| Crystal | Symmetry | Case | Functional | Remark | Result |
|---|---|---|---|---|---|
| Co₃Fe | Pm-3m, #221 | - | PBE | - | magnetic moment per atom 1.87 Bohr magnetons per atom |
| SnSi₃C₂Ge₂ | Cm, #8 | - | PET-MAD-S 1.6 (machine-learned potential) | doubtful: it relaxed to a cell whose proportions differ from the given one's by over 8%; without LO-TO splitting | maximum zone-center phonon frequency (no LO-TO splitting) 750 cm-1 |
| CoAgIr | Imm2, #44 | - | PBEsol | - | theoretical energy gap 0.00 eV |
| InAuO | P-42m, #111 | - | PBEsol | - | density of states within about 0.4 eV of the Fermi energy 0.219 states/eV per atom |
| titanium dioxide | - | isolated sheet | r2SCAN | - | average two-dimensional elastic modulus E2D 167.4 N/m |
| WSeTe | P-6m2, #187 | biaxially strained by -0.75% in the (0001) plane | PBE+D3(BJ) | - | cell volume per atom 21.7 Å^3/atom |
| TiPtSe₄ | P-3m1, #164 | biaxially strained by -2% in the (0001) plane | GFN1-xTB (tight binding) | doubtful: it relaxed to a cell whose proportions differ from the given one's by over 8% | theoretical energy gap 0.00 eV |
| β-yttrium disilicate | C2/m, #12 | - | GW (G₀W₀@PBE) | - | theoretical energy gap 6.86 eV |
| Zr3NbC4 | Pm-3m | - | r2SCAN | - | cell volume per atom 12.6 Å^3/atom |
| Ba2TiSnO6 | Fm-3m | -0.8% biaxial strain in the (001) plane | PBEsol | - | lowest Γ-point phonon frequency excluding acoustic modes (imaginary reported as negative) 110.7 cm-1; mean high-frequency relative permittivity 5.290; long-wavelength index of refraction (isotropic average) 2.300; birefringence Δn (ne − no) -0.002 |
| HfZrW₄ | F-43m, #216 | - | PW91 | - | density of states within about 0.2 eV of the Fermi energy 0.438 states/eV per atom |
| Cd₂ZnS₂Se | P3m1, #156 | ε_[11-20] = +2.4%, uniaxial | PBE | without LO-TO splitting | maximum zone-center phonon frequency (no LO-TO splitting) 301 cm-1 |
| ScBiO2Te | I4mm | - | PBE | - | cell volume per atom 18.8 Å^3/atom |
| CdZnAsBr | R3m, #160 | - | MACE-MPA-0 (machine-learned potential) | - | cell volume per atom 30.8 Å^3/atom |
| Sc₃GaN₄ | R-3m, #166 | - | SevenNet-0 (machine-learned potential) | - | C44 102.0 GPa; Voigt-Reuss-Hill Poisson ratio ν_VRH 0.293; longitudinal sound speed in the polycrystalline material 8.395 km s⁻¹; vt (polycrystal) 4.540 km s⁻¹; ΘD (elastic) 679.1 K |
| Pb₂ZrNbO₆ | P4/mmm, #123 | - | PBE | - | density of states within about 0.2 eV of the Fermi energy 0.418 states/eV per atom |